First-principles data

non-crystalline SiO<sub>2</sub> carrying 4.1 OH per nm² of surface, surface Si atom (bonded to 3 O, and to F of the adsorbate; 1.7 Å below the adsorbate-free surface's top heavy atom) beside reacted XeF2 (split into FXe (on O) and F (on Si)), adsorption density 0.69 nm⁻² | r2SCAN ΔSCF on r2SCAN+rVV10 geometries (remark: its lab check passed, but had no case like this; one small patch, and a learned potential made the glass; the surface is metastable, as it has a lower form; other products may be lower) | silicon 2p3/2 ionisation energy referred to the adsorbate-free surface's vacuum level after calibration against a single measured line 109.47 eV | Si 2p3/2 binding energy shift relative to the substrate peak 0.61 eV | initial-state term of ΔE<sub>B</sub>(Si 2p3/2) relative to the substrate line 0.27 eV | Si 2p3/2 core-level shift from the substrate line (final-state part only) 0.34 eV
(2×1)-reconstructed Si(100) surface with each dimer atom capped by one H, surface Si atom (bonded to H and 2 Si, and to S of the adsorbate; 0.1 Å above the adsorbate-free surface's top heavy atom) beside reacted COS (inserted into a surface Si-Si bond), adsorption density 0.85 nm⁻² | PBEsol ΔSCF on r2SCAN+rVV10 geometries (remark: its lab check passed, but had no case like this; other products may be lower) | silicon 2p3/2 ionisation energy referred to the adsorbate-free surface's vacuum level after calibration against a single measured line 104.68 eV | Si 2p3/2 binding energy shift relative to the substrate peak 0.69 eV